| Formula | Symmetry | Theory | Shear modulus [GPa] | Young's modulus [GPa] |
|---|---|---|---|---|
| K5As4 | No. 88 | r2SCAN+rVV10 | 8 | 21 |